DFT-r2SCAN run on hexagonal ThSi (space group P63/mmc, #194), +3% axial strain along [0001] at fixed cross-section finished: wavenumber of the lowest-lying optical phonon at the Brillouin zone centre (negative if imaginary) = -35.73 cm^-1